monoclinic HfO2 [P21/c], interstitial Ru, charge +3, spin 1/2, about Ci symmetry / r2SCAN on HSE06 geometries / sum of Hf atomic spin populations: 0.00 electrons / sum of O atomic spin populations: 0.24 electrons / sum of Ru atomic spin populations: 0.76 electrons